Crystal	Space group	System	Method	Remark	Result
N$_6$ScY$_2$Zr$_3$	C2/m, monoclinic	(010)-oriented surface, 9.8 Å thick	DFT-LDA	-	electronic DOS in a window of about ±0.2 eV centered on the Fermi energy 0.445 states/eV per atom
Mn2FeB2	P4/mbm	(101) surface, 5.1 Å film	r²SCAN	-	electronic DOS in a window of about ±0.2 eV centered on the Fermi energy 0.588 states/eV per atom; degree of spin polarisation around E$_F$ 0.17 %; largest local magnetic moment (spin contribution) 3.537 Bohr magnetons
Ag$_2$W$_5$	C2/m, monoclinic	(110)-oriented surface, 8.7 Å thick	GGA-PBEsol	-	electronic DOS in a window of about ±0.2 eV centered on the Fermi energy 0.705 states/eV per atom
NbW4Mo2	Fmm2	-	rev-vdW-DF2	-	electronic DOS in a window of about ±0.2 eV centered on the Fermi energy 0.449 states/eV per atom
AgLaY$_4$	P4/mmm, tetragonal	-	mBEEF	-	electronic DOS in a window of about ±0.2 eV centered on the Fermi energy 1.616 states/eV per atom
Fe$_3$Pt$_2$	I4/mmm, tetragonal	-	GGA-PBEsol	doubtful: it relaxed to a cell whose proportions differ from the given one's by over 8%	electronic DOS in a window of about ±0.2 eV centered on the Fermi energy 0.775 states/eV per atom; degree of spin polarisation around E$_F$ -51.46 %; largest local magnetic moment (spin contribution) 2.867 Bohr magnetons
Fe$_4$Zn$_3$	I4/mmm, tetragonal	(001)-oriented surface, 10.0 Å thick	r²SCAN	-	electronic DOS in a window of about ±0.2 eV centered on the Fermi energy 0.583 states/eV per atom; degree of spin polarisation around E$_F$ -43.11 %; largest local magnetic moment (spin contribution) 2.788 Bohr magnetons
FeNb$_8$	Fmmm, orthorhombic	(010)-oriented surface, 4.8 Å thick	GGA-PBEsol	-	electronic DOS in a window of about ±0.2 eV centered on the Fermi energy 1.212 states/eV per atom
MoRh$_2$Ti$_3$	P4/mmm, tetragonal	-	HSE12s	-	electronic DOS in a window of about ±0.2 eV centered on the Fermi energy 0.473 states/eV per atom
In$_2$Mg$_7$	P$\bar{3}$1m, trigonal	(10$\bar{1}$0)-oriented surface, 9.5 Å thick	WC	-	electronic DOS in a window of about ±0.2 eV centered on the Fermi energy 0.505 states/eV per atom
C$_5$Hf$_2$Zr$_3$	C2/m, monoclinic	(100)-oriented surface, 19.0 Å thick	r²SCAN	-	electronic DOS in a window of about ±0.2 eV centered on the Fermi energy 0.291 states/eV per atom
Ni$_4$Pd	-	slab model of the (110) surface, ~9 Å thick ({100} of the parent cubic lattice), outermost Pd replaced by Fe	DFT-LDA	-	electronic DOS in a window of about ±0.2 eV centered on the Fermi energy 1.526 states/eV per atom; degree of spin polarisation around E$_F$ -78.50 %; largest local magnetic moment (spin contribution) 3.126 Bohr magnetons
ZrCuGe	P4/nmm	-	GGA-PBEsol	-	electronic DOS in a window of about ±0.2 eV centered on the Fermi energy 0.397 states/eV per atom; isotropic shear modulus μ (Hill approximation) 84.05 GPa; aggregate Young's modulus Y (VRH) 212.2 GPa; C$_{11}$ 241.0 GPa; C$_{12}$ 97.48 GPa; C$_{13}$ 103.8 GPa
In$_3$Rh$_7$	C2/m, monoclinic	(110)-oriented surface, 7.7 Å thick	vdW-DF-cx	-	electronic DOS in a window of about ±0.2 eV centered on the Fermi energy 1.224 states/eV per atom
Hf$_2$Se$_6$Ta	R$\bar{3}$, rhombohedral	2D form, 3-layer slab	rVV10	-	electronic DOS in a window of about ±0.2 eV centered on the Fermi energy 0.437 states/eV per atom
Au$_5$Ni	-	slab model of the (100) surface, thickness ≈ 13 Å, indexed as {100} in the underlying tetragonal cell	rev-vdW-DF2	-	electronic DOS in a window of about ±0.2 eV centered on the Fermi energy 0.541 states/eV per atom